First-principles data

| Formula | Space group | Case | measured | Functional | Ionization potential (IP) [eV] |
|---|---|---|---|---|---|
| wurtzite CdS | P63mc | (11-20) surface, 4.1 Å film | CdS (P63mc): ionisation energy 7.21 eV | HSE06@PBE | 6.81 |
| monoclinic ordered Ga$_{0.8}$Al$_{0.2}$As(010) slab | Cm | 4.1 Å film | - | DFT-PBE | 5.33 |
| ScInN2 | P3m1 | (11-20) surface, 7.1 Å film | - | DFT-r2SCAN | 4.69 |
| antifluorite lithia(111) slab | - | 13.2 Å film | - | HSE06@PBE | 5.21 |